First-principles data

crystal, symmetry, system, functional, remark, result
zinc telluride (ZnTe), -, "potassium incorporated on the zinc sublattice, atoms exchanged with reservoirs of the pure elements", rev-vdW-DF2 with HSE06 band edges, not converged with the cell's size; not checked against measurements, E_form (EF at midgap) 0.62 eV; most stable charge state with the Fermi level at midgap -1 e
B4C, "Cm, #8", "Mn_i, μi = μi(pure element) for every species", rev-vdW-DF2 with HSE06 band edges, a lower state may be missing; not checked against measurements, E_form (EF at midgap) 3.83 eV; most stable charge state with the Fermi level at midgap 0.00 e
BiSbTe3, "P2/m, #10", "B_Sb, ordered structure, atoms exchanged with the bulk elements", rev-vdW-DF2 with HSE06 band edges, an unsure finite-size correction; not checked against measurements, E_form (EF at midgap) 2.10 eV; most stable charge state with the Fermi level at midgap 0.00 e
Al7BN8, "Cm, #8", "Pt_Al, ordered alloy, 4b site with 4 N nearest neighbors at an average distance of 1.90 Å, chemical potentials set to those of the pure elements", HSE06, a hybrid suits this metal reservoir poorly; not checked against measurements, E_form (EF at midgap) 6.31 eV; most stable charge state with the Fermi level at midgap 0.00 e; ΔEf(q = +3) with the Fermi energy at the VBM 2.93 eV; ΔEf(q = +1) with the Fermi energy at the VBM 4.29 eV; ΔEf(q = 0) with the Fermi energy at the VBM 6.31 eV; ΔEf(q = -1) with the Fermi energy at the VBM 8.90 eV
ordered ZnSe0.25S0.75, "P-43m, #215", "Pt_Zn, ordered structure, atoms exchanged with the bulk elements", rev-vdW-DF2 with HSE06 band edges, not checked against measurements, E_form (EF at midgap) 3.10 eV; most stable charge state with the Fermi level at midgap 0.00 e
galena (PbS), -, "Al_Pb, μi = μi(pure element) for every species", r2SCAN+rVV10 with HSE06 band edges, not checked against measurements, E_form (EF at midgap) -0.61 eV; most stable charge state with the Fermi level at midgap 1 e
cuprite (Cu2O), -, "Pb_Cu, μi = μi(pure element) for every species", r2SCAN with HSE06 band edges, not converged with the cell's size; not checked against measurements, E_form (EF at midgap) 0.45 eV; most stable charge state with the Fermi level at midgap 1 e
ordered Mg0.75Cd0.25Te, "P-43m, #215", "Ca_Mg, ordered structure, atoms exchanged with the bulk elements", r2SCAN+rVV10 with HSE06 band edges, not checked against measurements, E_form (EF at midgap) -0.89 eV; most stable charge state with the Fermi level at midgap 0.00 e
corundum-type Ga2O3, -, "substitutional vanadium impurity at the Ga site, μi = μi(pure element) for every species", r2SCAN with HSE06 band edges, not checked against measurements, E_form (EF at midgap) -1.93 eV; most stable charge state with the Fermi level at midgap 1 e
cubic Sc2O3, -, "Ta_i, μi = μi(pure element) for every species", HSE06, a lower state may be missing; a hybrid suits this metal reservoir poorly; not checked against measurements, E_form (EF at midgap) 2.71 eV; most stable charge state with the Fermi level at midgap 4 e; ΔEf(q = +4) with the Fermi energy at the VBM -8.71 eV; ΔEf(q = +3) with the Fermi energy at the VBM -5.39 eV; ΔEf(q = +2) with the Fermi energy at the VBM -1.87 eV; ΔEf(q = +1) with the Fermi energy at the VBM 2.09 eV
ordered GeSe0.75S0.25, "P-1, #2", "Ta_Ge, ordered alloy, Wyckoff site 2i with 1 S and 2 Se neighbors at an average distance of 2.53 Å, chemical potentials of the pure elements", rev-vdW-DF2 with HSE06 band edges, not checked against measurements, E_form (EF at midgap) 1.28 eV; most stable charge state with the Fermi level at midgap 1 e
tetragonal TiBaO3, -, "Li_Ti, μi = μi(pure element) for every species", rev-vdW-DF2 with HSE06 band edges, the perfect host is probably unstable at 0 K; not checked against measurements, E_form (EF at midgap) 5.93 eV; most stable charge state with the Fermi level at midgap -3 e
zinc-blende CdTe, -, "Ge_Cd, μi = μi(pure element) for every species", rev-vdW-DF2 with HSE06 band edges, not checked against measurements, E_form (EF at midgap) 1.35 eV; most stable charge state with the Fermi level at midgap 0.00 e
ordered In0.5Al0.5P, "P-4m2, #115", "Re_Al, μi = μi(pure element) for every species", r2SCAN with HSE06 band edges, not checked against measurements, E_form (EF at midgap) 3.18 eV; most stable charge state with the Fermi level at midgap 0.00 e
CuAu-ordered Ga0.5Al0.5As, -, "Ir_Ga, ordered alloy, under the most favorable growth conditions for the defect, Δμ_Ir = -1.11 eV and Δμ_Ga = -0.62 eV relative to the elemental phases", r2SCAN with HSE06 band edges, not checked against measurements, E_form (EF at midgap) 3.10 eV
ordered Ga0.75Al0.25P, "P-43m, #215", "B_i, ordered structure, atoms exchanged with the bulk elements", r2SCAN with HSE06 band edges, a lower state may be missing; not checked against measurements, E_form (EF at midgap) 3.99 eV; most stable charge state with the Fermi level at midgap 1 e
rock-salt PbSe, Fm-3m, "interstitial Mg, with the pure elements as reservoirs", r2SCAN+rVV10 with HSE06 band edges, a lower state may be missing; not checked against measurements, E_form (EF at midgap) -0.56 eV; most stable charge state with the Fermi level at midgap 2 e
ordered Ga0.875Al0.125As, "F-43m, #216", "Cl_As, site 16e of an ordered alloy, 4 Ga neighbours, ⟨d⟩ = 2.46 Å, all Δμ = 0 (elemental references)", rev-vdW-DF2 with HSE06 band edges, not checked against measurements, E_form (EF at midgap) 0.66 eV; most stable charge state with the Fermi level at midgap 2 e
rhombohedral LaAlO3, R-3c, "Pt on La's site, with the pure elements as reservoirs", HSE06, a hybrid suits this metal reservoir poorly; not checked against measurements, E_form (EF at midgap) 10.61 eV; most stable charge state with the Fermi level at midgap -1 e; ΔEf(q = +3) with the Fermi energy at the VBM 7.77 eV; ΔEf(q = +1) with the Fermi energy at the VBM 9.43 eV; ΔEf(q = 0) with the Fermi energy at the VBM 10.85 eV; ΔEf(q = -1) with the Fermi energy at the VBM 13.35 eV
cubic La2O3, -, "P_i, μi = μi(pure element) for every species", HSE06, a lower state may be missing; an unsure finite-size correction; not checked against measurements, E_form (EF at midgap) 0.01 eV; most stable charge state with the Fermi level at midgap 5 e; ΔEf(q = +5) with the Fermi energy at the VBM -12.35 eV
ordered Ga0.25Al0.75P, "P-43m, #215", "Sn_Ga, ordered structure, atoms exchanged with the bulk elements", rev-vdW-DF2 with HSE06 band edges, not checked against measurements, E_form (EF at midgap) 0.97 eV; most stable charge state with the Fermi level at midgap 1 e
bromellite (BeO), -, "Sr_Be, μi = μi(pure element) for every species", HSE06, not checked against measurements, E_form (EF at midgap) 5.60 eV; most stable charge state with the Fermi level at midgap 0.00 e; ΔEf(q = +1) with the Fermi energy at the VBM 5.03 eV; ΔEf(q = 0) with the Fermi energy at the VBM 5.60 eV; ΔEf(q = -2) with the Fermi energy at the VBM 23.36 eV
HfO2, P42/nmc, "interstitial Co, with the pure elements as reservoirs", r2SCAN with HSE06 band edges, a lower state may be missing; not checked against measurements, E_form (EF at midgap) 2.93 eV; most stable charge state with the Fermi level at midgap 1 e
c-BAs, -, "Ir_B, μi = μi(pure element) for every species", HSE06, a hybrid suits this metal reservoir poorly; not checked against measurements, E_form (EF at midgap) 2.86 eV; most stable charge state with the Fermi level at midgap 0.00 e; ΔEf(q = +2) with the Fermi energy at the VBM 2.11 eV; ΔEf(q = +1) with the Fermi energy at the VBM 2.18 eV; ΔEf(q = 0) with the Fermi energy at the VBM 2.86 eV; ΔEf(q = -1) with the Fermi energy at the VBM 4.36 eV
Al8SbAs7, F-43m, "Er on Al's site, an ordered alloy, on the 16e site with 4 As neighbours at a mean 2.48 Å, with the pure elements as reservoirs", r2SCAN with HSE06 band edges, the guest's 4f shell is frozen; not checked against measurements, E_form (EF at midgap) -0.58 eV; most stable charge state with the Fermi level at midgap 0.00 e
alpha-TeO2, "P41212, #92", "Pd_Te, μi = μi(pure element) for every species", rev-vdW-DF2 with HSE06 band edges, not checked against measurements, E_form (EF at midgap) 2.48 eV; most stable charge state with the Fermi level at midgap -2 e
zinc-blende GaP, -, "Bi_P, μi = μi(pure element) for every species", HSE06, not checked against measurements, E_form (EF at midgap) 1.93 eV; most stable charge state with the Fermi level at midgap 0.00 e; ΔEf(q = +1) with the Fermi energy at the VBM 1.78 eV; ΔEf(q = 0) with the Fermi energy at the VBM 1.93 eV
GaAl7N8, Cm, "Au on Ga's site, an ordered alloy, with the pure elements as reservoirs", rev-vdW-DF2 with HSE06 band edges, not checked against measurements, E_form (EF at midgap) 5.99 eV; most stable charge state with the Fermi level at midgap -1 e
alpha-AlF3, "R-3c, #167", "Au_i, μi = μi(pure element) for every species", HSE06, a lower state may be missing; not checked against measurements, E_form (EF at midgap) 5.08 eV; most stable charge state with the Fermi level at midgap 1 e; ΔEf(q = +2) with the Fermi energy at the VBM -2.13 eV; ΔEf(q = +1) with the Fermi energy at the VBM -0.19 eV; ΔEf(q = -1) with the Fermi energy at the VBM 14.36 eV
zinc-blende CdS, "F-43m, #216", "I_S, μi = μi(pure element) for every species", r2SCAN with HSE06 band edges, not converged with the cell's size; not checked against measurements, E_form (EF at midgap) 0.17 eV; most stable charge state with the Fermi level at midgap 1 e
ZrSiO4, "I41/amd, #141", "Mn_i, μi = μi(pure element) for every species", r2SCAN with HSE06 band edges, a lower state may be missing; not checked against measurements, E_form (EF at midgap) 2.00 eV; most stable charge state with the Fermi level at midgap 2 e
Aurivillius-phase SrBi2Ta2O9, Cmc21, "interstitial Mg, with the pure elements as reservoirs", HSE06, a lower state may be missing; not checked against measurements, E_form (EF at midgap) -2.87 eV; most stable charge state with the Fermi level at midgap 2 e; ΔEf(q = +2) with the Fermi energy at the VBM -6.63 eV; ΔEf(q = 0) with the Fermi energy at the VBM 0.59 eV